Computed values

Q: What does r²SCAN give for a defect pair of magnesium replacing silicon and nitrogen replacing oxygen in α-quartz silicon(IV) oxide (charge +2, C1 symmetry, local vibrational mode: the only one, mainly a stretch of O-N) (remark: its lab check passed, but had no case like this; may lie within the host's longitudinal optical band)?
A: The Δω_harm (¹⁴N → ¹⁵N at the defect N) is -18.3 cm^-1 and the ¹⁶O → ¹⁸O isotope shift of the harmonic frequency for an O atom 1.28 Å from the defect N atom is -26.2 cm^-1.

Task: estimate the r²SCAN result for a defect pair of aluminum replacing silicon and carbon replacing silicon in β-trisilicon tetranitride [P6_3/m] (charge -1, Cs symmetry, local vibrational mode: the highest of 2, in a phonon gap) (remark: its lab check passed, but had no case like this).
Answer: harmonic isotope shift ν(¹³C) − ν(¹²C) for substitution of the defect C atom -6.1 cm^-1

Task: estimate the r²SCAN result for a defect pair of the carbon interstitial and the hydrogen interstitial in elemental silicon-I (charge +1, Cs symmetry, local vibrational mode: the 4th highest of 7).
Answer: harmonic isotope shift ν(¹³C) − ν(¹²C) for substitution of the defect C atom -20.7 cm^-1 and ²⁸Si→³⁰Si isotope shift of the harmonic frequency for one Si atom 1.80 Å from the defect's C -7.8 cm^-1

Q: What does r²SCAN give for Si on Hf's site next to interstitial H in HfZrO4 [Pc] (polar orthorhombic phase, Hf and Zr in alternate (001) planes, charge -1, C1 symmetry, local vibrational mode: the 3rd highest of 6, a bend or wag of H across its bond to Si)?
A: The isotopic shift Δν in the harmonic approximation (³⁰Si relative to ²⁸Si at the Si atom of the defect) is -2.3 cm^-1 and the ¹⁶O → ¹⁸O isotope shift of the harmonic frequency for an O atom 1.64 Å from the defect Si atom is -15.0 cm^-1.

Task: estimate the r²SCAN result for interstitial C in 4H-SiC [P63mc] (4H polytype, charge +2, Cs symmetry, local vibrational mode: the 2nd highest of 2, an asymmetric Si-C-Si stretch, in a phonon gap) (remark: its lab check passed, but had no case like this).
Answer: harmonic isotope shift ν(¹³C) − ν(¹²C) for substitution of the defect C atom -12.7 cm^-1

Task: estimate the r²SCAN result for Ti on Hf's site next to interstitial H in monoclinic HfO2 [P21/c] (charge +1, C1 symmetry, local vibrational mode: the highest of 2, mainly a stretch of O-H).
Answer: deuterium isotopic shift Δν in the harmonic approximation (D substituted for the defect H) -978.5 cm^-1, harmonic isotopic frequency ratio ω_H/ω_D (D substituted for the H atom of the defect) 1.376 and ¹⁶O → ¹⁸O isotope shift of the harmonic frequency for an O atom 0.97 Å from the defect H atom -11.0 cm^-1

Q: What does r²SCAN give for B on Ga's site next to interstitial H in wurtzite GaN [P63mc] (charge +1, Cs symmetry, local vibrational mode: the 11th highest of 13, in a phonon gap) (remark: its lab check passed, but had no case like this)?
A: The isotopic shift Δν in the harmonic approximation (¹⁰B relative to ¹¹B at the B atom of the defect) is 3.6 cm^-1.

Q: What does r²SCAN give for Li on Zn's site next to interstitial H in InGaZnO4 [P2/m] (Ga and Zn ordered in rows, charge 0, C1 symmetry, local vibrational mode: the 2nd highest of 3, a bend or wag of H across its bond to O)?
A: The deuterium isotopic shift Δν in the harmonic approximation (D substituted for the defect H) is -332.2 cm^-1, the harmonic isotopic frequency ratio ω_H/ω_D (D substituted for the H atom of the defect) is 1.372 and the Δω_harm (⁷Li → ⁶Li at the defect) is 3.2 cm^-1.

Q: What does r²SCAN give for Mg on C's site next to interstitial H in C [Fd-3m] (charge +1, Cs but nearly C3v symmetry, local vibrational mode: the only one, mainly a stretch of C-H) (remark: rough, as the stretch pulls hard on its neighbours)?
A: The deuterium isotopic shift Δν in the harmonic approximation (D substituted for the defect H) is -1128.8 cm^-1, the harmonic isotopic frequency ratio ω_H/ω_D (D substituted for the H atom of the defect) is 1.378 and the harmonic wavenumber shift on replacing ¹²C with ¹³C at a neighboring site 1.01 Å from the defect H atom is -7.7 cm^-1.

Task: estimate the r²SCAN result for Mg on Zn's site in wurtzite ZnO [P63mc] (charge 0, C3v symmetry, local vibrational mode: the 2nd highest of 2, in a phonon gap) (remark: its lab check passed, but had no case like this).
Answer: change in harmonic vibrational wavenumber when magnesium-26 replaces magnesium-24 in the defect center -4.6 cm^-1

Task: estimate the r²SCAN result for a defect pair of carbon replacing oxygen and the hydrogen interstitial in monoclinic gallia (charge +1, at a 3-fold site of O, C1 symmetry, local vibrational mode: the highest of 4, mainly a stretch of O-H) (remark: rough, as the stretch pulls hard on its neighbours).
Answer: deuterium isotopic shift Δν in the harmonic approximation (D substituted for the defect H) -620.4 cm^-1, harmonic isotopic frequency ratio ω_H/ω_D (D substituted for the H atom of the defect) 1.361 and ¹⁶O → ¹⁸O isotope shift of the harmonic frequency for an O atom 1.04 Å from the defect H atom -9.3 cm^-1

Q: What does r²SCAN give for C on Al's site next to N on O's site in α-Al2O3 [R-3c] (charge 0, C1 symmetry, local vibrational mode: the 2nd highest of 3) (remark: its lab check passed, but had no case like this)?
A: The Δω_harm (¹⁴N → ¹⁵N at the defect N) is -1.6 cm^-1 and the harmonic isotope shift ν(¹³C) − ν(¹²C) for substitution of the defect C atom is -32.4 cm^-1.

Task: estimate the r²SCAN result for a defect pair of scandium replacing aluminum and the hydrogen interstitial in wurtzite aluminium nitride [P6_3mc] (charge -1, Cs symmetry, local vibrational mode: the 2nd highest of 3).
Answer: deuterium isotopic shift Δν in the harmonic approximation (D substituted for the defect H) -432.0 cm^-1 and harmonic isotopic frequency ratio ω_H/ω_D (D substituted for the H atom of the defect) 1.387

Task: estimate the r²SCAN result for a silicon interstitial in zinc-blende Si0.5Ge0.5 [F-43m] (an ordered alloy, charge 0, C1 symmetry, local vibrational mode: the 3rd highest of 4, in a phonon gap) (remark: its lab check passed, but had no case like this).
Answer: isotopic shift Δν in the harmonic approximation (³⁰Si relative to ²⁸Si at the Si atom of the defect) -2.5 cm^-1 and isotope shift of the harmonic wavenumber (³⁰Si in place of ²⁸Si at a Si 2.50 Å from the defect's Si) -3.9 cm-1